First-principles data

With HISS, we obtain for titanium incorporated on the vanadium sublattice in VMo2CrN4 [P3m1, trigonal] (1 in 4) a total magnetic moment per cell of 5.417 μ_B and a largest on-site spin moment of 2.466 μ_B. Calculations on arsenic incorporated on the carbon sublattice in Y2CBr2 [R-3m, rhombohedral] (1 in 7) with mTASK (remark: doubtful) yield a total magnetic moment per cell of 0.333 μ_B and a largest on-site spin moment of 0.032 μ_B. Calculations on a neutral gallium monovacancy (site 2 of 2) in Ga3AlN4 [I-42m, tetragonal] (32-atom cell) with DD-r2SCANH (remark: doubtful) yield a total magnetic moment per cell of 0.500 μ_B and a largest on-site spin moment of 0.095 μ_B. Calculations on a neutral oxygen monovacancy (site 4 of 6) in RbMnO2 [P-1, triclinic] (24-atom cell) with HSE06 hybrid DFT (remark: not the ground state; doubtful: a missing or small moment may come from starting with too little spin, or none) yield a total magnetic moment per cell of 24 μ_B and a largest on-site spin moment of 3.841 μ_B. With r2SCAN+D3(BJ), we obtain for a neutral gallium monovacancy (site 1 of 2) in Zn3Ga2Ge3N8 [P-4, tetragonal] (32-atom cell) a total magnetic moment per cell of 3 μ_B and a largest on-site spin moment of 0.537 μ_B. Calculations on Ni substituting for Ru in RuCoCuAl [F-43m] (1 in 8) with DFT (PBEsol) (remark: doubtful) yield a total magnetic moment per cell of 10.97 μ_B. With HSE06 hybrid DFT, we obtain for selenium incorporated on the sulfur sublattice in Np4SO3 [Pm-3m, cubic] (1 in 4) a total magnetic moment per cell of 66.69 μ_B and a largest on-site spin moment of 3.543 μ_B. With r2SCAN meta-GGA, we obtain for manganese incorporated on the tin sublattice in rock-salt SnTe (1 in 16) a total magnetic moment per cell of 5 μ_B and a largest on-site spin moment of 4.621 μ_B.